WC predicts that SrTe3 (P-421m) has a directionally averaged hole effective mass (harmonic mean) of 0.681 mₑ.

HSE06+D3(BJ) predicts that CH7Ga3O (P-1) (-3.6% biaxial strain in the (010) plane, other dimensions held) (remark: doubtful) has a directionally averaged hole effective mass (harmonic mean) of 0.898 mₑ.

TASK predicts that Al4PBiSb2 (I-42m) has a directionally averaged hole effective mass (harmonic mean) of 0.232 mₑ.

r²SCAN+D3(BJ) gives C6H6Se6 (P21/c, No. 14) a directionally averaged hole effective mass (harmonic mean) of 1.563 mₑ.

r²SCAN+D3(BJ) gives C10H2Br2O2S2 (C2/c, No. 15) a directionally averaged hole effective mass (harmonic mean) of 1.851 mₑ.

r²SCAN+D3(BJ) gives C6Br4O6Ru2 (C2/m, No. 12) (remark: doubtful) a directionally averaged hole effective mass (harmonic mean) of 5.335 mₑ.

r²SCAN+D3(BJ) predicts that C8H6BrN3O2 (P-1, No. 2) ((001) in-plane biaxial strain of -1.2%) has a directionally averaged hole effective mass (harmonic mean) of 2.728 mₑ, an energy difference ΔE with respect to the unstrained lattice of 0.327 meV per atom and a mean in-plane normal stress in the tension-positive convention of -0.458 GPa.

SCAN+rVV10 predicts that Cu2CdGeS3Se (Cm) has a directionally averaged hole effective mass (harmonic mean) of 0.317 mₑ.

HLE16 gives AlAsO4 (C2221, No. 20) ((001) in-plane biaxial strain of -3%) a directionally averaged hole effective mass (harmonic mean) of 3.492 mₑ.

PBEsol gives In4Ga2AlP7 (R3m, No. 160) a directionally averaged hole effective mass (harmonic mean) of 0.183 mₑ.

PBEsol predicts that CaFeOSe (P21, No. 4) (remark: doubtful) has a directionally averaged hole effective mass (harmonic mean) of 3.568 mₑ.

PBEsol predicts that PbMg2Se2Te (Immm, No. 71) ([001] axis strained uniaxially by +1.5%) has a directionally averaged hole effective mass (harmonic mean) of 0.132 mₑ, an energy difference ΔE with respect to the unstrained lattice of 1.422 meV per atom and a σ_uniaxial (tensile > 0) of 1.212 GPa.

r2SCAN predicts that Cd4PbS3Te2 (Cm) (on the lattice of Cd4HgS3Te2) (remark: doubtful) has a directionally averaged hole effective mass (harmonic mean) of 1.143 mₑ.

r2SCAN gives LiAgPbSe2 (P2/c, No. 13) a directionally averaged hole effective mass (harmonic mean) of 0.573 mₑ.

HSE06 gives Rb2PdH6 (Fm-3m) (-0.5% biaxial strain in the (001) plane) (remark: doubtful) a directionally averaged hole effective mass (harmonic mean) of 3.799 mₑ.

r²SCAN+D3(BJ) gives Al6Se5S (P3m1, No. 156) (P = 1.5 GPa) a directionally averaged hole effective mass (harmonic mean) of 0.450 mₑ.